Task: estimate the r²SCAN result for monoclinic Ca7Zr4VO16 in Cm, no. 8 (remark: the magnetic order is undecided).
Answer: maximum local magnetic moment 2.22 μ_B, saturation magnetisation μ_0M_s 0.10 T and FM stabilisation energy against the most favourable competing order -1 meV per magnetic atom

Q: What does r²SCAN give for the (211) surface of B2 LuAu in Pm-3m?
A: The surface energy γ is 1.24 J m-2.

Task: estimate the r²SCAN result for a (011) slab of orthorhombic Li2PdO2 in Immm, no. 71.
Answer: surface energy γ 0.65 J m-2

Q: What does r²SCAN give for Zr3GaC in Cmcm?
A: The V/N is 17.8 Å3/atom.

Task: estimate the r²SCAN result for tetragonal Ni5Be3 in P4/mmm, no. 123 (remark: the magnetic order is undecided).
Answer: maximum local magnetic moment 0.22 μ_B, saturation magnetisation μ_0M_s 0.00 T, magnitude of the spin polarization at the Fermi level 0.00 % and FM stabilisation energy against the most favourable competing order -2 meV per magnetic atom

Task: estimate the r²SCAN result for a (10-11) slab of C14 zirconium dialuminide.
Answer: surface energy γ 1.82 J m-2

Task: estimate the r²SCAN+rVV10 result for NiV9O15 in P-1 (remark: the magnetic order is undecided).
Answer: maximum local magnetic moment 1.49 μ_B, saturation magnetisation μ_0M_s 0.71 T and FM stabilisation energy against the most favourable competing order -23 meV per magnetic atom

Task: estimate the r²SCAN+rVV10 result for orthorhombic perovskite sodium zinc fluoride.
Answer: ρ_calc 4.24 g cm⁻³, decomposition energy (negative if stable) -15 meV atom⁻¹ and cohesive energy 3.88 eV per atom

Task: estimate the B3LYP result for CaMg7Zn16As16 in C2/m.
Answer: net spin moment 0.00 μB/atom

Task: estimate the r²SCAN, against HSE06's band edges result for a C interstitial defect in orthorhombic aluminum tantalate (AlTaO4) in Pbcn, no. 60.
Answer: donor level below the CBM 1.48 eV, defect acceptor level above the valence band edge 4.00 eV and depth of the deepest CTL from the closest band edge 2.04 eV

Q: What does the study of a defect (r²SCAN, against HSE06's band edges, with one trapped carrier's self-interaction removed) give for a Cu atom occupying an In lattice site in orthorhombic silver indium sulfide?
A: The formation energy of the defect with the Fermi level at mid-gap, under growth conditions that favour it is 0.84 eV.

Q: What does r²SCAN give for a (110) slab of tetragonal Fe4CoAl5 in P4/mmm, no. 123?
A: The surface energy γ is 2.17 J m-2.